Computed values

Si(100)-(2×1):H with one H bonded to each Si of every dimer, band of the C-H stretch of CH bonded to two C and Ru (5 modes per cell) at the reacting site after the step Si-H* + RuCp2 → Si-Ru(C5H5)* + CpH, lateral cell size 1.2 nm² by DFT-PBEsol (remark: the product may have lower forms) => mean harmonic wavenumber weighted by IR intensity 3148 cm-1